Computed values

## CuPdRh in P4/nmm
r2SCAN results
Rh 4d orbital occupancy per atom: 8.2
rhodium 4d band centre (filled states only, Fermi level at zero): -2.91 eV
Pd 4d orbital occupancy per atom: 9.4
palladium 4d band centre (filled states only, Fermi level at zero): -2.56 eV
Cu 3d orbital occupancy per atom: 9.7
copper 3d band centre (filled states only, Fermi level at zero): -2.45 eV

## WNbSrBaO6 in F-43m
r2SCAN+U results
Ba 5p orbital occupancy per atom: 5.9
centroid of the occupied Ba 5p PDOS (E_VBM = 0): -13.07 eV
Nb 4d orbital occupancy per atom: 2.7
centroid of the occupied Nb 4d PDOS (E_VBM = 0): -6.02 eV
W 5d orbital occupancy per atom: 3.9
centroid of the occupied W 5d PDOS (E_VBM = 0): -3.76 eV

## Ni3Dy2Si5 in Ibam
r2SCAN results
Dy 5d orbital occupancy per atom: 2.5
dysprosium 5d band centre (filled states only, Fermi level at zero): -3.38 eV
Ni 3d orbital occupancy per atom: 8.9
nickel 3d band centre (filled states only, Fermi level at zero): -2.86 eV
Si 3p orbital occupancy per atom: 2.9
silicon 3p band centre (filled states only, Fermi level at zero): -4.32 eV

## YFeCoP2 in I-4m2
r2SCAN results
Y 4d orbital occupancy per atom: 2.3
Fe 3d orbital occupancy per atom: 7.0
iron 3d band centre (filled states only, Fermi level at zero): -2.27 eV
Co 3d orbital occupancy per atom: 8.0
cobalt 3d band centre (filled states only, Fermi level at zero): -2.13 eV
P 3p orbital occupancy per atom: 3.6